At the HSE06 level, Al on Si's site near the interface of nitrided SiO2 on the polar faces of 4H-SiC (5.8 Å into 4H-SiC from interface 1, Si face (0001) of 4H-SiC against nitrided SiO<sub>2</sub>) (remark: one site in one model; shallow levels aren't counted) shows a stable charge with the Fermi level at the VBM of 4H-SiC of 0.00 e and a stable charge with the Fermi level at the CBM of 4H-SiC of -1 e.